| compound | symmetry | case | method | result | experiment |
|---|---|---|---|---|---|
| Zn2SeTe | R3m, no. 160 | +3% biaxial strain parallel to (0001), zero out-of-plane strain | PBEsol+D3 | theoretical smallest direct gap 0.423 eV | unstrained ZnSe0.5Te0.5 (alloy, F-43m): band gap = 2.3 eV |
| BaPb2S3 | P-3m1, no. 164 | - | PBE0 | theoretical smallest direct gap 2.365 eV | - |
| MgSiO3 post-perovskite | - | +1% strain applied along the [010] axis | SCAN+rVV10 | theoretical smallest direct gap 5.953 eV | unstrained MgSiO3 (enstatite, Pbca): band gap = 8.8 eV (300 K, normal-incidence specular reflectance) |
| Ga2AsSb | P3m1, no. 156 | under 6 GPa | r2SCAN0 | theoretical smallest direct gap 1.148 eV | GaAs0.5Sb0.5 (alloy, F-43m) at ambient pressure: band gap = 0.81 eV |
| BaLu2O4 | Fd-3m | on the lattice of BaY2O4 | DFT-HSE06 | theoretical smallest direct gap 4.765 eV | - |
| SrRuZnH6 | R3m | - | PBE0 | theoretical smallest direct gap 4.315 eV; elastic constant C11 95.97 GPa; elastic constant C12 46.92 GPa; elastic constant C13 28.39 GPa; elastic constant C33 67.65 GPa; elastic constant C44 -8.73 GPa | - |
| In3AlP2Sb2 | Pmm2, no. 25 | - | DFT-HSE06 | theoretical smallest direct gap 0.729 eV; hole mass (harmonic mean over directions) 0.136 m_e | - |
| NaLaRuH6 | F-43m | - | DFT-HSE06 | theoretical smallest direct gap 3.850 eV; hole mass (harmonic mean over directions) 2.982 m_e | - |
| SnCl3Br | Pmn2_1, no. 31 | under 1.5 GPa | revM11 | theoretical smallest direct gap 9.437 eV | - |
| Cd2PbS2Te | P3m1 | on the lattice of Cd2HgS2Te | DFT-HSE06 | theoretical smallest direct gap 1.561 eV | - |
| HfZrS2Se2 | Cm, no. 8 | +2% strain applied along the [010] axis | MN12-SX | theoretical smallest direct gap 1.631 eV | - |
| NaCaLuH6 | P-6 | -1.5% biaxial strain in the (0001) plane, other dimensions held | DFT-HSE06 | theoretical smallest direct gap 4.808 eV | - |
| Sr2Ag2SeTeF2 | P4mm, no. 99 | - | optB88-vdW | theoretical smallest direct gap 1.000 eV | - |
| ZnO | - | +1.6% biaxial strain parallel to (11-20), zero out-of-plane strain | DFT (LDA) | theoretical smallest direct gap 0.698 eV | unstrained ZnO (P63mc): band gap = 3.2 eV (bulk) |
| YSc5AlN7 | R3m, no. 160 | -2% strain applied along the [1-100] axis | r2SCANh | theoretical smallest direct gap 1.890 eV; energy relative to the unstrained cell 5.369 meV/atom; uniaxial stress, positive in tension -7.687 GPa | - |
| Mg3CdZn2Se6 | P3m1, no. 156 | - | DFT-HSE06 | theoretical smallest direct gap 2.231 eV | - |
| ZnCdSn2P3As | P1, no. 1 | +2% (001) biaxial strain | DD-r2SCANH | theoretical smallest direct gap 0.990 eV | - |
| WMo2S4Te2 | Cm | +2% uniaxial strain along [010] | HSE06+D3(BJ) | theoretical smallest direct gap 1.692 eV | - |
| Si2CN4 | Aea2, no. 41 | under uniaxial strain of +2.4% in the [100] direction, other dimensions fixed | DFT-PBEsol | theoretical smallest direct gap 4.367 eV | - |
| KVOBr3Cl | P1, no. 1 | -0.75% (001) biaxial strain | DSH | theoretical smallest direct gap 3.552 eV | - |
| NaAlMo2O8 | P-3m1, no. 164 | - | DFT-HSE06 | theoretical smallest direct gap 5.608 eV | NaAlMo2O8 (monoclinic, C2/c): optical gap = 4.5 eV (ceramic, diffuse reflectance) |
| S | C222_1, no. 20 | - | DD-RSH-CAM | theoretical smallest direct gap 3.536 eV | - |
| Ga2Si2S3O3 | P1, no. 1 | lattice fixed to that of Al2Si2S3O3 | DD-r2SCANH | theoretical smallest direct gap 3.642 eV | - |
| 4H-ZnS | - | under 5 GPa | HSE12s | theoretical smallest direct gap 3.881 eV | ZnS (4H, P63mc) at ambient pressure: band gap = 3.85 eV |